Calculated properties

β-Si3N4(0001) with NH2 and NH coverages of 6.0 and 6.0 nm⁻², band of the antisymmetric Mo-F stretch of F bonded to Mo (2 modes per cell) at the reacting site after the step N-MoF5* + N2H4 → N-MoF4(NHNH2)* + HF (earlier: MoF6 binds at N-H and loses F as HF; one surface proton had also moved), 1.5 nm² per periodic cell by r2SCAN+rVV10 (remark: the product may have lower forms) => mean length of the stretching bonds 1.963 Å, Cartesian force constant between the bond's two atoms (along the bond) 11.6 eV/Å²
F_O in a-InGaZnO4 (cooling rate 270 K/ps), O position, pre-defect bond distances (Å): 1.90 (Ga), 1.98 (Zn), 2.05 (Zn), 2.19 (In), E_C − E_F = 0, ref. ½F2 and ½O2 by DD-PBE0 (remark: a learned potential made the glass; not checked against measurements; one site in one model) => formation energy (charge +1) -0.34 eV